derived from the RPA on the volume (on r2SCAN's orbitals) run on monoclinic Th2C2Sb in C2/m finished: RPA partial density of Th = 7.13 g/cm^3